First-principles data

formula & space group & functional & remark & ratio of the best direction's lattice thermal conductivity to the worst's at 300 K by the Boltzmann equation in r2SCAN & lattice thermal conductivity in its worst direction at 300 K by the Boltzmann equation in r2SCAN [W/(m K)] & mean lattice thermal conductivity in r2SCAN with dispersion forces at 300 K [W/(m K)] \\
\hline
LiSr2AlGe2 & Ibam & Boltzmann equation in r²SCAN+rVV10 & without scattering by electrons; metallic, and in good metals electrons carry most of the heat; the lattice part leaves out scattering by electrons, so may be too high & 1.54 & 3.08 & 4.09 \\